Calculated properties

- PbSn6GeTe8 (Fm-3m): r2SCAN+rVV10 shear modulus 33 GPa, Young's modulus 79 GPa